DFT results

Crystal & Case & Theory & Remark & Result \\
\hline
hydroxylated m-HfO₂(1̄11) with terminal and bridging OH coverages of 2.3 and 2.3 nm⁻² & Hf atom (in C6H17HfN2; bonded to H and 2 N, and to 2 O of the surface) of the adsorbed product of the step O-Hf(NEtMe)3* → O-HfH(NEtMe)2* + MeN=CHMe (earlier: Hf(NEtMe)4 binds at O-H and loses NEtMe as HNEtMe), coverage 0.76 × 10¹⁴ cm⁻² & PBEsol ΔSCF on r2SCAN+rVV10 geometries & its lab check passed, but had no case like this; the product may have lower forms; less sure for a transition metal in a compound & core-level Hf 4f7/2 binding-energy shift (relative to the substrate's own line) -0.73 eV \\
SiO₂(101) (α-cristobalite, single SiOH: 4.9 nm⁻²) & Hf atom (in Cl2HHfSe; bonded to 2 Cl and Se, and to 2 O of the surface) of the adsorbed product of the step O-HfCl3* + H2Se → O-HfCl2(SeH)* + HCl (earlier: HfCl4 binds at O-H and loses Cl as HCl), coverage 0.61 × 10¹⁴ cm⁻² & r2SCAN ΔSCF on r2SCAN+rVV10 geometries & not checked against measurements; the product may have lower forms; less sure for a transition metal in a compound & core-level Hf 4f7/2 binding-energy shift (relative to Hf bonded to 4 Cl in gaseous HfCl4) -1.34 eV; initial-state part of the Hf 4f7/2 shift (relative to Hf bonded to 4 Cl in gaseous HfCl4) -0.57 eV; final-state (screening) part of the Hf 4f7/2 shift (relative to Hf bonded to 4 Cl in gaseous HfCl4) -0.77 eV \\